First-principles data

ScAlTeS2 in P-3m1 | HSE06+D3 | ΔHf -1.4 eV atom⁻¹
Al₇In₈AgO₂₄ in P6̄m2 | HSEsol | theoretical energy gap 2.1 eV
Ca₁₀As₂S₇ in P2₁/c | r2SCANh | average volume per atom 25 Å^3/atom
(111̄) Al₂Co₄Be₂O₁₁ surface in C2/c, treated as non-magnetic | DFT-PBEsol | surface formation energy 1.8 J m⁻²
PbAl₂Pd₂Ir in P4/mmm | DFT-r2SCAN | average volume per atom 16 Å^3/atom
Ag4SiO5 in I-4 | DFT-r2SCAN | ΔHf -0.9 eV atom⁻¹
Lu₃TbBr₆ in P2/m | r2SCAN+rVV10 | ρ 6.76 g/cm3 | energy relative to the most stable decomposition products 20 meV/atom
PdTa₄₈Si₁₅ in P1 | DFT-r2SCAN | ρ 14.19 g/cm3 | energy relative to the most stable decomposition products 17 meV/atom | crystal binding energy relative to isolated atoms 7.57 eV atom⁻¹ | DOS at the Fermi level 0.57 per eV per atom
(101̄3) TaHfBa₂O₆ surface in P6₃/mmc | DFT-r2SCAN (remark: may be polar) | surface formation energy 1.3 J m⁻²
LaLi₂Si₂C in I4/mmm | DFT-PBEsol | average volume per atom 17 Å^3/atom
(111) Pd₂YSi surface in Pnma | DFT-r2SCAN | WF 3.7 eV
TcTiSi in P6̄2m | DFT (LDA) | G 133 GPa | E-modulus 335 GPa
In₃Mg₂Te₄ in P3̄m1 | r2SCAN+rVV10 | ρ 5.51 g/cm3 | energy relative to the most stable decomposition products 63 meV/atom | crystal binding energy relative to isolated atoms 2.99 eV atom⁻¹ | DOS at the Fermi level 0.09 per eV per atom
V6GeSi in Pm-3, (211) surface | DFT-r2SCAN | surface formation energy 2.4 J m⁻²
Zr₂GeAs in Cmcm | DFT-r2SCAN | incompressibility 121 GPa
Ti2InN in P63/mmc, (10-11) surface | DFT-r2SCAN | WF 4.0 eV
Cu₃TmI₃Cl₃ in P31m | DFT-r2SCAN | ρ 4.75 g/cm3 | energy relative to the most stable decomposition products 92 meV/atom
PtCaAs in I4₁md | DFT-r2SCAN | magnetic moment 0.0 μB/atom
molybdenum trioxide in P4/nmm | DFT-r2SCAN | ρ 4.20 g/cm3 | crystal binding energy relative to isolated atoms 5.58 eV atom⁻¹ [experiment: MoO3 (orthorhombic, Pnma): density 4.692 g/cm³; MoO3 (rhombic, Pnma): cohesive energy 5.5367 eV per atom (0 K)]
FeCaSr₂Si₄O₁₂ in C2 | DFT-HSE06 | theoretical energy gap 4.0 eV
Ag7MnHfV7F48 in C2/m | r2SCANh (remark: the magnetic order is undecided) | max. atomic moment 4.22 μ_B | saturation magnetisation μ_0M_s 0.06 T
(011̄2) ordered TiSe₁.₅S₀.₅ surface in R3̄m | DFT-r2SCAN | surface formation energy 0.4 J m⁻²
In₂Hf₂N in P6₃/mmc | DFT-r2SCAN | energy relative to the most stable decomposition products 37 meV/atom | DOS at the Fermi level 0.38 per eV per atom
CoWP in Pnma | RPBE (remark: −1.48 eV on another face) | Ead of N using RPBE -0.31 eV
Ag₄SrSb₂ in R3̄m | DFT-PBEsol | magnetic moment 0.0 μB/atom
Rb2HgF4 in Cmce | r2SCAN+rVV10 | incompressibility 39 GPa
(010) HgAg₂GeTe₃S surface in Cm | RPBE (remark: relaxed again to an a axis 9% longer than its try's) | Ead of H using RPBE 0.56 eV
GaAl3As4 in P-43m | DFT-r2SCAN | G 45 GPa | E-modulus 113 GPa
Mg₁₆Ca₇LiF₄₈ in C2 | DFT-r2SCAN | average volume per atom 13 Å^3/atom
CsCa8Ga8GeTa3Si6O42 in P1 | r2SCANh | theoretical energy gap 5.2 eV
MgCs₂O₂ in Ibam | DFT-r2SCAN | G 8 GPa | E-modulus 23 GPa
InSbO₂F₄ in P2/c | r2SCAN+rVV10 | magnetic moment 0.0 μB/atom